r²SCAN+rVV10 gives LaAu6Si2 [P4/mmm] a density of states within about 0.2 eV of the Fermi level of 0.361 states/eV per atom.
MS-PBEl gives NaUSe₄ [R-3m] (remark: doubtful: this method may have relaxed the cell to another structure than the given one) a density of states within about 0.2 eV of the Fermi level of 0.830 states/eV per atom.
mBEEF predicts that Co2Cu3Al4 [Pmmm] has a density of states within about 0.2 eV of the Fermi level of 0.413 states/eV per atom, a spin polarisation near the Fermi level of -24.66 % and a largest spin moment on one atom of 1.874 μB.
r²SCAN gives PoSe₃ [Im-3m] ((001)-plane biaxial strain: +2.25%, cell clamped out of plane) a density of states within about 0.2 eV of the Fermi level of 0.597 states/eV per atom, a mean Fermi velocity of 12.21 10⁵ m/s and a mean in-plane stress, positive in tension of 3.118 GPa.
HSE gives SrCaP4 [C2] (at 1 GPa) (remark: doubtful: the k-mesh, or the interpolation on it, may be too coarse) a density of states within about 0.2 eV of the Fermi level of 0.164 states/eV per atom.
HSE gives ScAsTe [P4/nmm] a density of states within about 0.2 eV of the Fermi level of 0.311 states/eV per atom.
OFR2 gives ScAsS2 [C2/c] a density of states within about 0.2 eV of the Fermi level of 0.215 states/eV per atom.
AM05 gives TiB [Pnma] (+3% [100] uniaxial strain) a density of states within about 0.2 eV of the Fermi level of 0.510 states/eV per atom.
r²SCAN gives TiPd₂Ag₄ [C2/m] (ε = +1% along [010], all other strain components zero) a density of states within about 0.2 eV of the Fermi level of 0.454 states/eV per atom.
r²SCAN gives SnGa₂GeP₄ [Fmm2] (at the lattice parameters of SnIn₂GeP₄) a density of states within about 0.2 eV of the Fermi level of 0.270 states/eV per atom.
r²SCAN predicts that Gd₂MoO₂ [I4/mmm] (ε = +2% along [001], all other strain components zero) has a density of states within about 0.2 eV of the Fermi level of 0.135 states/eV per atom, a spin polarisation near the Fermi level of -46.52 % and a largest spin moment on one atom of 6.782 μB.
GGA-PBEsol gives NiZrGeAs [P4/nmm] (shear strain of +2.25% between the [110] and [001] directions) a density of states within about 0.2 eV of the Fermi level of 0.769 states/eV per atom, a spin polarisation near the Fermi level of -14.87 %, a largest spin moment on one atom of 0.111 μB, an energy relative to the unstrained cell of 2.448 meV/atom and a shear stress of 2.230 GPa.